At the r²SCAN+rVV10 level, MgFe(OH)4 (P-3m1) shows a volumetric mass density of 3.07 g/cm3, an energy above the lowest-energy combination of other phases of 47 meV atom⁻¹ and a cohesive energy per atom of 4.27 eV atom⁻¹.

At the r²SCAN+rVV10 level, Ca2Sc2CAs2 (I4/mmm) shows a volumetric mass density of 3.79 g/cm3, a cohesive energy per atom of 5.07 eV atom⁻¹ and a total DOS at the Fermi energy of 0.02 per eV per atom.

According to r²SCAN+rVV10, K3LuBr6 (R-3c) has a volumetric mass density of 3.76 g/cm3, an energy above the lowest-energy combination of other phases of 6 meV atom⁻¹ and a cohesive energy per atom of 3.67 eV atom⁻¹.

Measurements on Mn2O3 (phase not stated) find a density of 4.94 g/cm³. At the r²SCAN+U level, Mn2O3 (Cc) shows a volumetric mass density of 5.06 g/cm3 and an energy above the lowest-energy combination of other phases of 49 meV atom⁻¹.

According to DFT-r2SCAN, BaLaIn4 (Pmma) has a volumetric mass density of 6.68 g/cm3, an energy above the lowest-energy combination of other phases of 45 meV atom⁻¹, a cohesive energy per atom of 3.21 eV atom⁻¹ and a total DOS at the Fermi energy of 0.45 per eV per atom.

According to DFT-PBE, orthorhombic Ni3Sn2 has a volumetric mass density of 8.94 g/cm3, an energy above the lowest-energy combination of other phases of -25 meV atom⁻¹, a cohesive energy per atom of 4.37 eV atom⁻¹ and a total DOS at the Fermi energy of 0.65 per eV per atom.

At the DFT-r2SCAN level, LaNi2Pt3 (P6/mmm) shows a volumetric mass density of 13.84 g/cm3, an energy above the lowest-energy combination of other phases of -15 meV atom⁻¹, a cohesive energy per atom of 5.76 eV atom⁻¹ and a total DOS at the Fermi energy of 0.76 per eV per atom.

At the DFT-PBE level, MgZnS2 (P3m1) shows a volumetric mass density of 2.95 g/cm3 and a cohesive energy per atom of 3.29 eV atom⁻¹.